- zinc germanium nitride (ZnGeN2) (space group P21/c, No. 14): DFT (PBEsol) d_min(Zn–any atom) 1.976 angstrom